rhombohedral HfO3Zn (space group R-3c, No. 167) by PBE0 → computed least direct gap 5.97 eV, computed band gap with spin-orbit coupling 5.93 eV, density 8.18 g/cm³, energy above competing phases 80 meV/atom
hexagonal PtSmSn (space group P-62m, No. 189) by r2SCAN, with independent particles → film's extinction coefficient k at 193 nm 2.10, film's refractive index n at 193 nm 1.40